DFT results

Ta5Au [C2/m] by MS1 => density of states within about 0.2 eV of the Fermi level 0.771 states/eV per atom
CaScCu2Si2 [P-3m1] by HSE12 => elastic constant C33 91.11 GPa, elastic constant C44 41.65 GPa, Poisson's ratio (Hill average) 0.235, longitudinal speed of sound in a polycrystal 5.953 km/s, transverse speed of sound in a polycrystal 3.503 km/s, elastic Debye temperature 442.3 K
Ga3BN3As [P3m1] by DFT (PBEsol) => bulk modulus 165 GPa
Ta5Mo [P-3m1] by SevenNet-0 (machine-learned potential) => bulk modulus 204 GPa